## amorphous InGaZnO4 generated with a cooling rate of 270 K/ps, O atom (of a hydroxyl; neighbours Ga at 1.92 Å (which has 4 O), Zn at 2.17 Å (4 O), In at 2.19 Å (6 O); H at 0.989 Å; 0.99 Å from the defect) at interstitial H (charge +1; as a hydroxyl; nearest metals Ga at 2.4 Å, Zn at 2.6 Å, Ga at 2.6 Å, In at 2.7 Å and In at 2.7 Å)
LAK on r2SCAN geometries results
remark: such values missed their lab check; a learned potential made the glass
NQCC C_Q for ¹⁷O: -4.68 MHz
EFG asymmetry parameter η: 0.54